First-principles data

B20 RuGe (P213, No. 198) | Boltzmann equation in the hybrid HSE06 | fractional contribution of the wave-like channel to κ_ph at T = 300 K (BTE, HSE06 force constants) 1.30 % | κ_L,max/κ_L,min at 300 K (HSE06, BTE) 1.00 | lowest principal lattice thermal conductivity (LTC) at 300 K from an HSE06 phonon BTE calculation 11.69 W/(m·K) | mean relative phonon linewidth at 300 K (BTE, HSE06) 0.53 % | average lattice thermal conductivity at 300 K (HSE06) 11.7 W/(m·K)
double perovskite Sr2GdRuO6 | Boltzmann equation in the hybrid HSE06 | fractional contribution of the wave-like channel to κ_ph at T = 300 K (BTE, HSE06 force constants) 14.78 % | mean fractional phonon linewidth ⟨Γ/ω⟩ at T = 300 K from HSE06 3.0 %
orthorhombic zinc silicon nitride | Boltzmann equation in the hybrid HSE06 | fractional contribution of the wave-like channel to κ_ph at T = 300 K (BTE, HSE06 force constants) 0.41 % | κ_L,max/κ_L,min at 300 K (HSE06, BTE) 1.19 | lowest principal lattice thermal conductivity (LTC) at 300 K from an HSE06 phonon BTE calculation 51.24 W/(m·K) | mean fractional phonon linewidth ⟨Γ/ω⟩ at T = 300 K from HSE06 0.7 % | mean phonon thermal conductivity at 300 K from Boltzmann transport with the HSE06 hybrid functional 54.80 W/(m·K)
PtSeO4 (P42/m, No. 84) | Boltzmann equation in the hybrid HSE06 | fractional contribution of the wave-like channel to κ_ph at T = 300 K (BTE, HSE06 force constants) 1.23 % | κ_L,max/κ_L,min at 300 K (HSE06, BTE) 1.13 | lowest principal lattice thermal conductivity (LTC) at 300 K from an HSE06 phonon BTE calculation 14.83 W/(m·K) | mean fractional phonon linewidth ⟨Γ/ω⟩ at T = 300 K from HSE06 1.3 % | average lattice thermal conductivity at 300 K (HSE06) 15.46 W/(m·K)